| crystal | space group | system | method | remark | surface formation energy [J/m^2] |
|---|---|---|---|---|---|
| (11-20)-oriented CaZrP2 surface | R3m | t_film = 9.4 Å | DFT-LDA | doubtful: it includes the strain energy of another functional's geometry | 1.34 |
| CsLiI2 | Immm | (001) surface, 8.6 Å film | DFT (PBEsol) | - | 0.16 |
| (101)-oriented TiCo8 surface | I4/mmm | t_film = 9.5 Å | MEAM (force field) | - | 2.29 |
| RbK2H2F | I4/mmm | (100) surface, 7.9 Å film | DFT (PBEsol) | - | 0.32 |
| (10-11)-oriented μ-Ta7Fe6 surface | - | t_film = 4.2 Å | MACE-MPA-0 (machine-learned potential) | - | 2.79 |
| (010)-oriented NbW3Mo surface | Fmm2 | t_film = 4.5 Å | MACE-MPA-0 (machine-learned potential) | - | 2.79 |
| Pd2Te3 | P-3m1 | (10-10) surface, 7.1 Å film | r2SCAN meta-GGA | - | 0.33 |
| (110)-oriented TiVRuSn surface | F-43m | t_film = 8.9 Å | vdW-DF-cx | doubtful: it includes the strain energy of another functional's geometry | 2.18 |
| (001)-oriented TaNiB surface | Cmcm | t_film = 6.1 Å | DFT (PBEsol) | - | 3.48 |
| La5NS4 | R-3m | (100) surface, 13.6 Å film | DFT (PBEsol) | - | 1.31 |
| (010)-oriented Cu2CdGeS3Te surface | Cm | t_film = 15.8 Å | DFT (PBEsol) | - | 0.50 |
| (110)-oriented K5AuI4 surface | I4/mmm | t_film = 13.9 Å | HSEsol | doubtful: it includes the strain energy of another functional's geometry | 0.10 |
| (100)-oriented CaRhGeSi2 surface | I4mm | t_film = 4.2 Å | HSE06 hybrid DFT | doubtful: it includes the strain energy of another functional's geometry | 1.12 |
| (010)-oriented La3Au4Sn2 surface | C2/m | t_film = 9.4 Å | DFT (PBEsol) | - | 1.16 |
| InBiSe2 | R3m | (11-20) surface, 4.2 Å film | HSE06 hybrid DFT | - | 0.18 |
| (110)-oriented RhNiCu4 surface | P4/mmm | t_film = 7.3 Å | MACE-MPA-0 (machine-learned potential) | - | 1.63 |
| (311)-oriented CrRh3 surface | Pm-3m | t_film = 4.5 Å | DFT (PBEsol) | - | 2.83 |
| (010)-oriented Al2GaPAs2 surface | Imm2 | t_film = 17.8 Å | DFT (PBEsol) | - | 0.84 |
| (0001)-oriented Co7Ni2 surface | P-31m | t_film = 12.0 Å | r2SCAN meta-GGA | - | 2.39 |
| (100)-oriented V3Mo4 surface | I4/mmm | t_film = 7.6 Å | MACE-MPA-0 (machine-learned potential) | - | 3.35 |
| SrCo2Ga2 | I4/mmm | (100) surface, 8.3 Å film | HSE06 hybrid DFT | doubtful: it includes the strain energy of another functional's geometry | 0.12 |
| (100)-oriented Fe3Pt2Ni surface | C2/m | t_film = 6.4 Å | GAM | doubtful: it includes the strain energy of another functional's geometry | 1.34 |
| MnFe2Ni | P4mm | (110) surface, 5.2 Å film | PET-OMat-S (machine-learned potential) | - | 2.40 |
| (110)-oriented YScRhPt surface | P4mm | t_film = 9.4 Å | PET-OMAD-S (machine-learned potential) | - | 1.21 |
| (110)-oriented YMn4Si2 surface | Cmmm | t_film = 14.7 Å | r2SCAN+rVV10 | doubtful: it includes the strain energy of another functional's geometry | 2.85 |
| (100)-oriented V5Ru2 surface | C2/m | t_film = 9.3 Å | DFT-LDA | doubtful: it includes the strain energy of another functional's geometry | 3.56 |
| (001)-oriented In2HfCl2Br4 surface | C2/m | t_film = 11.9 Å | DFT (PBEsol) | - | 0.05 |
| (010)-oriented Ca2CdSb2 surface | Cmc21 | t_film = 8.6 Å | HSE06 hybrid DFT | - | 0.59 |
| CaNbO3 | Pnma | (100) surface, 8.5 Å film | DFT (PBEsol) | - | 1.40 |
| YCuS2 | Pnma | (100) surface, 6.6 Å film | HSE06 hybrid DFT | - | 0.54 |
| (110)-oriented V2Cr2GaSe8 surface | Imm2 | t_film = 15.1 Å | DFT (PBEsol) | - | 0.36 |
| (100)-oriented SrCaGe surface | P4/nmm | t_film = 7.3 Å | LAK | doubtful: it includes the strain energy of another functional's geometry | 0.71 |